Computed values

Crystal	Case	Functional	Remark	Reactant adsorption energy (negative if bound) [eV]	Reaction energy from separated reactants to separated products [eV]	Relative energy of the adsorbed product state (separated reactants = 0) [eV]	Desorption energy of the gas-phase product [eV]
amorphous SiO₂ surface with OSiMe3 and OH coverages of 2.1 and 2.1 nm⁻², respectively	etch step (*O)3Si(OSi(CH3)3) + H2O(g) → (*O)3Si(OH) + Si(CH3)3(OH)(g) (H2O replacing OSi(CH3)3), at the Si that starts bonded to O at 1.59, O at 1.61, O at 1.65 and O at 1.65 Å, whose 1.59 Å bond breaks, 1.45 nm² cell	rev-vdW-DF2//r²SCAN+rVV10	not checked against measurements; one patch of a glass that a learned potential made; one site of one small amorphous model	-0.34	0.25	-0.22	0.47